DFT results

Q: What does PET-OMAD-S (machine-learned potential) give for RbKAuP (P21/m) (remark: without LO-TO splitting)?
A: The top optical phonon is 311 cm-1.

Task: estimate the PET-MAD-S 1.6 (machine-learned potential) result for Zr2AlSb3 (P-4m2).
Answer: lowest optical phonon at the zone centre (negative if imaginary) 74.04 cm⁻¹

Task: estimate the r2SCAN+D4 result for Mg4P6Sb12S (I-43m).
Answer: volume 32.0 Å³/atom

Task: estimate the HSE06 hybrid DFT result for ZrVGe (I4/mmm) (remark: without LO-TO splitting).
Answer: top optical phonon 296 cm-1